Crystal; Symmetry; Case; Functional; Remark; Result
beryllium-doped Hf0.5Zr0.5O2, monoclinic P21/c polymorph, 6.25% cation-site substitution, 3.12% of O sites vacant as compensation; -; fully relaxed, single Hf15Zr15Be2O62 SQS; HSE06 on r2SCAN+rVV10 geometries; not checked against measurements; E − E_Pca2_1 -63.6 meV per formula unit
CoSi2 (cobalt silicide); No. 225; fluorite-type structure, in uniaxial strain normal to (100), lateral lattice held; GGA-PBEsol; "not checked against measurements; in r2SCAN an instability sets in before the peak"; "uniaxial-strain ideal strength σ_ideal at the first Cauchy stress maximum 37.5 GPa; ε_eng at peak tensile stress 48 %"
SCl + SCl dissociation channel of the isolated S2Cl2 molecule; -; parent molecule: disulfur dichloride; r2SCAN-D4//ωB97X-D3(BJ); not checked against measurements; BDE at 0 K 2.72 eV
aqueous cleavage of the Ge-N bond of Ge(OH)3-NHGeH3 (a cluster model of germanium oxynitride) by HF; -; 1 M etchant, 3 more waters treated explicitly, associative channel; LC-ωPBE-D3(BJ)/SMD//B3LYP-D4; this method missed its lab check; "Gibbs energy of activation at 25 °C taken as the largest increase from the reactants or any preceding minimum 42.3 kJ mol⁻¹; log10 of the pseudo-first-order Eyring rate constant per bond in s⁻¹ at 25 °C and 1 mol/L etchant 5.4"
Hf0.5Zr0.5O2-on-SiO2 dielectric stack on the (001) surface of silicon; -; mean line of the regular Hf atoms inside the amorphous Hf0.5Zr0.5O2 in a stack; PBEsol ΔSCF on HSE06 geometries; one small model of the interface; difference of the Hf 4f binding energy from that of gaseous HfF4 (the solid's counted from the valence band maximum of Si, and the gas's from the vacuum level) -8.05 eV
Ta; No. 229; Ge solute atom at an Ta lattice site, coherent TB on (112),, after shear displacement parallel to the boundary plane, starting from the ideal structure; RPBE on r2SCAN geometries; not checked against measurements; E_seg at the site nearest the fault plane, negative for binding -0.138 eV
β-Ga2O3; C2/m; Ta on Ga's site, in its lowest form at each charge; HSE; not checked against measurements; "(+/2+) CTL above the VBM 3.85 eV; pressure derivative of the (+2/+1) level position above the valence-band maximum 2 meV/GPa; shift per unit pressure of the (+2/+1) trap depth measured from the conduction band edge, E_C − E_T 44 meV/GPa"
gaseous BCl3(NHMe2); -; name: trichloro(dimethylamine)boron; ωB97M-V//ωB97X-D3(BJ); "not checked against measurements; the ion is at best metastable"; VDE (fragmented anion, loosely held together) 1.83 eV
monoclinic ZrO2; P21/c; vacancy of Zr, net spin 1 μB at charge -1 and 0 μB at charge -2, in a metastable form at charge -1; DD-r2SCAN; "one charge is never the lowest (negative U); such values missed their lab check"; emission FWHM at 0 K for electron capture in charge state -1 0.54 eV
clean Pt(111); -; "reaction Hf(NMe2)4 → Hf(NMe2)3* + NMe2* (Hf(NMe2)4 = tetrakis(dimethylamido)hafnium) at a full inhibitor layer of trimethoxy(propyl)silane (bound by Si(nPr)(OMe)3 → SiC6H15O3* + ½ H2; 1.8 per nm²), supercell area of 1.67 nm²"; r2SCAN+rVV10; not checked against measurements; energy change of reaction from isolated reactants to adsorbed products -0.53 eV
trigonal NbLiO3; -; substitutional Ru impurity at the Nb site, Δμ_i = 0 for all elements, relative to the elemental phases; HSE; "a hybrid suits this metal reservoir poorly; not checked against measurements"; "formation energy for E_F in the middle of the band gap 7.03 eV; favored charge state for the Fermi level at the gap center 0.00 e; defect formation energy at the valence band maximum (q = +3) 3.58 eV; defect formation energy at the valence band maximum (q = +2) 4.39 eV; defect formation energy at the valence band maximum (q = +1) 5.55 eV; defect formation energy at the valence band maximum (q = 0) 7.03 eV"
ferroelectric orthorhombic HfO2; -; complex formed by a substitutional N impurity at the O site and H at an interstitial site, defect charge 0, O site with CN = 3, C1 point symmetry; HSE06 at r2SCAN's lattice; -; "d(H···O) from the defect H to the closest acceptor it faces 2.092 Å; nitrogen–hydrogen bond distance in the defect center 1.019 Å"
a-Si3N4 with 4.3 NH2/nm² and 4.3 NH/nm²; -; "reaction N-H* + MoO2Cl2 → N-MoO2Cl* + HCl at a full inhibitor layer of benzoic acid (bound by PhCOOH + NH2* → C7H5O2* + NH3; 4.3 per nm²), less one molecule per cell,, supercell area of 1.16 nm²"; HSE06-D3(BJ)//r2SCAN+rVV10; "not checked against measurements; an unconfirmed saddle; its edge-sharing tetrahedra may be unusually reactive; one patch of a glass that a learned potential made; the slab has a lower form"; "transition-state energy referenced to the reactants at infinite separation 0.35 eV; ΔE‡ (from the adsorbed state) 1.10 eV"
pair of neutral As and La atoms in vacuum; -; ΔE = E_pair − ΣE_atom, lowest electronic state identified; scalar-relativistic CCSD(T); not checked against measurements; "pair interaction energy at an interatomic distance of 1.5 Å 29.74 eV; pair interaction energy at an interatomic distance of 1.6 Å 18.92 eV; pair interaction energy at an interatomic distance of 1.8 Å 6.393 eV; pair interaction energy at an interatomic distance of 2 Å 0.502 eV; pair interaction energy at an interatomic distance of 2.2 Å -2.122 eV"
the reaction CF3* → CF2* + F* on Ir(111); -; -; harmonic transition-state theory on rev-vdW-DF2; this method missed its lab check on barriers; "log10 k_f(200 °C) in s⁻¹ 9.3; log10 k_f(300 °C) in s⁻¹ 9.8; log10 k_f(400 °C) in s⁻¹ 10.2; log10 of the backward rate constant in site⁻¹ s⁻¹ at 300 °C and unit coverages 10.8"
polar o-Hf0.5Zr0.5O2 co-doped on the cation sublattice with Gd (12.5%) and Nb (12.5%); -; fully relaxed, single Hf12Zr12Gd4Nb4O64 SQS; HSE; not checked against measurements; "cell length a 5.297 Å; b-axis lattice parameter 5.078 Å; cell parameter c 5.108 Å"
dissociative electron attachment to gas-phase PH(NH2) yielding P(NH2)⁻ + H; -; -; r2SCAN-D4//ωB97X-D3(BJ); "not checked against measurements; a structure keeps a stray imaginary mode"; thermochemical reaction threshold ΔE(0 K) 2.67 eV
the gas-phase reaction BMe2Cl → BMe2 + Cl; -; -; a collision-limit estimate on CCSD(T)//PBE0-D3(BJ); not checked against measurements; "common logarithm of an upper bound on the high-pressure-limit rate constant in s⁻¹ at 200 °C -39.6; common logarithm of an upper bound on the high-pressure-limit rate constant in s⁻¹ at 300 °C -29.6; common logarithm of an upper bound on the high-pressure-limit rate constant in s⁻¹ at 400 °C -22.6"
perovskite SrTiO3 with 1 Mg_Ti and 1 W_Ti substitutions in 4 formula units; -; space group P-1, lowest-energy configuration sampled, fully relaxed at zero pressure; r2SCAN+rVV10; "not checked against measurements; its symmetry isn't settled"; "proportion of the valence band edge derived from oxygen states 0.96; Ti character of the CBM 0.95"
reaction Rh(CH3C(O)CC(CH3)O)(acac)* → Rh(acac)* + CH3C(O)CC(CH3)O* on Al/Rh-terminated RhAl(110); -; acac: acetylacetonate; rev-vdW-DF2; "this method missed its lab check; the barrier may be too low, as DFT didn't follow the whole path"; forward barrier E_a,fwd, referenced to the adsorbed reactant 0.54 eV
gaseous PtCp2; -; -; ωB97M-V//PBE0-D3(BJ); -; spin multiplicity of the ground state 1
amorphous InGaZnO4 with a surface OH concentration of 6.9 per nm²; -; "reaction O-GaEt2* + H2O → O-GaEt(OH)* + C2H6 (co-reactant's ligand exchange; following O-H* + GaEt3 → O-GaEt2* + C2H6; the grafted Ga is bonded to two O of the surface), surface supercell of 1.16 nm²"; r2SCAN+rVV10; one patch of a glass that a learned potential made; "zero-point energy correction to the transition-state energy relative to the separated reactants 0.01 eV; change in zero-point energy from the separated reactants to the separated products 0.08 eV"
dissociative ionization of gas-phase HCO by electron impact to give CO⁺ + H + 2e⁻; -; -; B2GP-PLYP-D3(BJ)//ωB97X-D3(BJ); not checked against measurements; thermochemical reaction threshold ΔE(0 K) 14.69 eV
adsorbed BH2F on Mo(110); -; -; optB88-vdW//rev-vdW-DF2; the same calculation in rev-vdW-DF2 missed its lab check on binding energies; "free energy of adsorption with harmonic vibrational contributions at 200 °C and 10 Pa -0.72 eV; free energy of adsorption with harmonic vibrational contributions at 300 °C and 10 Pa -0.46 eV; free energy of adsorption with harmonic vibrational contributions at 400 °C and 10 Pa -0.21 eV"
elementary step CNH* + * → CN* + H* on W(110); -; -; optB88-vdW//rev-vdW-DF2; not checked against measurements; reaction energy E_rxn, non-interacting separate adsorbates -0.81 eV
gas-phase dissociation AlH(tBu)⁺ → Al(tBu)⁺ + H; -; -; ωB97M-V//ωB97X-D3(BJ); not checked against measurements; ΔE_diss(0 K) 2.52 eV
gaseous NiFCl⁺; -; quartet, cation of: chlorofluoronickel; PBE0-D3(BJ)//ωB97X-D3(BJ); "the doublet is spin-contaminated, so the true gap may differ much; a ground state's spin is unsure"; E_el(doublet) − E_el(quartet) 0.25 eV
A-La2O3; -; substitutional N impurity at the O site, ground-state structure at each charge state q; DD-r2SCAN; "the supercell may bias an open shell's anisotropy; not checked against measurements"; "slope of the defect formation energy versus biaxial strain in the (001) plane (tensile positive) for charge state 0 -30 meV/%; strain derivative of the defect formation energy under uniaxial tension along [100], charge state 0 -6 meV/%"
GaAs(110), with one OH on each top Ga and one H on each top As; -; reaction O-H* + MoO2Cl2 → O-MoO2Cl* + HCl (first ligand exchange), 1.35 nm² cell; r2SCAN+rVV10; not checked against measurements; "adsorption energy of the reactant before it reacts (negative values mean binding) -1.29 eV; energy of reaction between isolated reactants and isolated products -0.44 eV; best-site reaction energy including product desorption, from separated reactants to separated products (best of the sites found) -0.59 eV; reaction energy to the adsorbed product state, referenced to the separated reactants, before desorption -0.69 eV; energy needed to release the adsorbed product into the gas phase 0.25 eV"
reaction [In(C3H2O4)(H2O)4]⁺(aq) ⇌ [In(C3H2O4)(OH)(H2O)3](aq) + H⁺(aq); -; ligand, in any protonation state: malonate; ωB97M-V/SMD//B3LYP-D4 with 12 explicit outer waters plus a DLPNO-CCSD(T) correction found without them; "the same calculation in ωB97M-V/SMD missed its lab check; the method's mean absolute error on like measurements is 1.9 log units"; acid dissociation constant (pKa) at 25 °C 4.1
fluorinated bixbyite In2O3(111) with 3.4 F/nm²; -; reaction InCl2* + F* + SiCl4(g) → InCl3* + SiFCl3(g) at a top In atom (originally bonded to 3 O and 3 F), cell area 1.78 nm²; rev-vdW-DF2//r2SCAN+rVV10; "not checked against measurements; a state may be metastable"; reaction energy of the ligand's uptake -0.76 eV
atomic molybdenum adsorbed on suspended monolayer 2H-MoS2 subjected to 4% equibiaxial tension; -; -; HSE; "depends on the cell's size; the same atoms are lower as another defect; such values missed their lab check"; "(0/+) CTL above the VBM 0.78 eV; (0/+) CTL below the CBM 0.50 eV; ε(+1/0) − E_vac -5.37 eV"